DFT results

GLLB-SC gives Sc2Ge2Te5 [P-3m1] (at 4 GPa) a directionally averaged hole effective mass (harmonic mean) of 0.210 mₑ.

r2SCAN meta-GGA gives trigonal SnGeO4 [P321] (at 2 GPa) a directionally averaged hole effective mass (harmonic mean) of 1.140 mₑ.